compound; system; method; remark; quadrupole coupling C_Q of ¹⁷O [MHz]; field-gradient asymmetry η
low-density non-crystalline InGaZnO₄ (mass density 4.75 g/cm³); "O atom (bonded to 1 Ga and 2 Zn; 2.43 Å from the defect) at interstitial H (charge +1; as a hydroxyl; nearest metals Ga at 2.6 Å, In at 2.8 Å, Ga at 2.9 Å, Zn at 3.0 Å and Zn at 3.4 Å)"; r2SCAN meta-GGA; "such values missed their lab check; a learned potential made the glass"; 3.63; 0.46